Task: estimate the HSE06 hybrid DFT result for AlCr2Ti2C3 MAX phase.
Answer: density of electronic states g(E) within roughly 0.4 eV on either side of the Fermi level 0.176 states/eV per atom, degree of spin polarisation around E_F -3.86 % and largest on-site spin moment 2.361 Bohr magnetons

Task: estimate the AM05 result for ScY2Te2 (P4/mbm).
Answer: density of electronic states g(E) within roughly 0.4 eV on either side of the Fermi level 0.992 states/eV per atom

Task: estimate the EV93 result for Sn3Ge7Si6 (Cm).
Answer: density of electronic states g(E) within roughly 0.4 eV on either side of the Fermi level 0.038 states/eV per atom

Task: estimate the r2SCAN meta-GGA result for WTa2Se2Te4 (P3m1).
Answer: density of electronic states g(E) within roughly 0.4 eV on either side of the Fermi level 0.532 states/eV per atom

Q: What does DFT-LDA give for Ge substituting for Sb (9-fold site) in BaPd6Sb4 (P-6m2) (1 in 12)?
A: The density of electronic states g(E) within roughly 0.4 eV on either side of the Fermi level is 0.507 states/eV per atom.

Q: What does BLYP give for a neutral vacancy on the zirconium sublattice (V_Zr) in MoZr2SnS8 (C2/m) (24 atoms/cell)?
A: The density of electronic states g(E) within roughly 0.4 eV on either side of the Fermi level is 0.537 states/eV per atom.

Task: estimate the DFT (PBEsol) result for Pd16Se7 (I-43m).
Answer: density of electronic states g(E) within roughly 0.4 eV on either side of the Fermi level 0.579 states/eV per atom

Task: estimate the DFT (PBEsol) result for substitutional gallium on the copper site (Ga_Cu) in B2 CuPd (Pm-3m) (3.7% Ga doping) (remark: doubtful).
Answer: density of electronic states g(E) within roughly 0.4 eV on either side of the Fermi level 0.863 states/eV per atom

Q: What does DFT (PBEsol) give for neutral cobalt on the nickel site (Co_Ni) (site 3 of 3) in Ni5Co4Fe3 (P-4m2) (48 atoms/cell)?
A: The density of electronic states g(E) within roughly 0.4 eV on either side of the Fermi level is 0.934 states/eV per atom, the degree of spin polarisation around E_F is -38.56 %, the total magnetic moment per cell is 70.17 Bohr magnetons and the largest on-site spin moment is 2.714 Bohr magnetons.

Q: What does r2SCAN meta-GGA give for CuAu6 (P4/mmm)?
A: The density of electronic states g(E) within roughly 0.4 eV on either side of the Fermi level is 0.254 states/eV per atom.

Task: estimate the r2SCAN meta-GGA result for a neutral vacancy on the lanthanum sublattice (V_La) in In2La6NO (Fm-3m) (40 atoms/cell).
Answer: density of electronic states g(E) within roughly 0.4 eV on either side of the Fermi level 0.578 states/eV per atom

Q: What does r2SCAN meta-GGA give for Nb substituting for W (site 2 of 2) in W3Cr2N5 (P-6m2) (1 in 12)?
A: The density of electronic states g(E) within roughly 0.4 eV on either side of the Fermi level is 0.677 states/eV per atom.

Task: estimate the r2SCAN meta-GGA result for C substituting for N (site 2 of 2) in γ-Nb4N3 (I4/mmm) (1 in 15).
Answer: density of electronic states g(E) within roughly 0.4 eV on either side of the Fermi level 0.394 states/eV per atom

Q: What does optB88-vdW give for SnGaZr4N2 (P-6m2)?
A: The density of electronic states g(E) within roughly 0.4 eV on either side of the Fermi level is 0.421 states/eV per atom.

Q: What does MVS give for IrV6Ge (Pm-3)?
A: The density of electronic states g(E) within roughly 0.4 eV on either side of the Fermi level is 0.934 states/eV per atom.

Q: What does r2SCAN meta-GGA give for substitutional oxygen on the carbon site (O_C) in Si5C (Cmc2_1) (1-in-6 replacement)?
A: The density of electronic states g(E) within roughly 0.4 eV on either side of the Fermi level is 0.080 states/eV per atom.

Task: estimate the r2SCAN+SOC result for substitutional palladium on the rhodium site (Pd_Rh) (site 2 of 3) in AgRh4La2As3 (C222) (1-in-12 replacement).
Answer: density of electronic states g(E) within roughly 0.4 eV on either side of the Fermi level 0.545 states/eV per atom

Q: What does r2SCAN+SOC give for a neutral vacancy on the niobium sublattice (V_Nb) (site 1 of 4) in TaNb4TiC6 (P1) (36 atoms/cell)?
A: The density of electronic states g(E) within roughly 0.4 eV on either side of the Fermi level is 0.288 states/eV per atom.

Task: estimate the DFT (PBEsol) result for Al3Nb12Ti (Pmmm).
Answer: density of electronic states g(E) within roughly 0.4 eV on either side of the Fermi level 1.131 states/eV per atom

Task: estimate the v2-sregTM result for a neutral Al vacancy (site 2 of 3) in PtNi5Al6 (P4/mmm) (48-atom cell).
Answer: density of electronic states g(E) within roughly 0.4 eV on either side of the Fermi level 0.426 states/eV per atom

Q: What does r2SCAN meta-GGA give for a neutral vacancy on the polonium sublattice (V_Po) in CuBa2PoO6 (Fm-3m) (40 atoms/cell)?
A: The density of electronic states g(E) within roughly 0.4 eV on either side of the Fermi level is 0.652 states/eV per atom.

Q: What does DFT-LDA give for neutral iron on the cobalt site (Fe_Co) in Co4FeZr (F-43m) (24 atoms/cell)?
A: The density of electronic states g(E) within roughly 0.4 eV on either side of the Fermi level is 1.307 states/eV per atom, the degree of spin polarisation around E_F is -56.52 %, the total magnetic moment per cell is 29.5 Bohr magnetons and the largest on-site spin moment is 2.808 Bohr magnetons.

Task: estimate the DFT-LDA result for a neutral Ga interstitial in Ba2Mg2Ga (C2/c) (40-atom cell).
Answer: density of electronic states g(E) within roughly 0.4 eV on either side of the Fermi level 0.725 states/eV per atom

Q: What does MVS give for substitutional selenium on the sulfur site (Se_S) (site 7 of 10) in MoNbTa3S10 (Cm) (1-in-30 replacement) (remark: doubtful: the average over energy may be far from the value at the Fermi level itself, and can even change the other way)?
A: The density of electronic states g(E) within roughly 0.4 eV on either side of the Fermi level is 0.503 states/eV per atom.